Calculations on La2NiZrO6 (space group P4/mmm) with GGA-PBEsol yield a DOS within ~0.2 eV of E_F of 0.182 states/eV per atom, an electron spin polarization in an energy window around E_F of 11.52 % and a largest local magnetic moment (spin contribution) of 0.407 Bohr magnetons.
Calculations on Ti4C3 (space group R-3m) (+3% biaxial strain in the (10-10) plane) with GGA-PBEsol yield a DOS within ~0.2 eV of E_F of 0.723 states/eV per atom, a strain energy per atom of 9.314 meV atom⁻¹ and a mean biaxial stress (tension positive) of 3.615 GPa.